At the HISS level, TiCoGe in P6$_3$/mmc (remark: doubtful: a missing or small moment may come from starting with too little spin, or none) shows a volume of 13 Å³ per atom.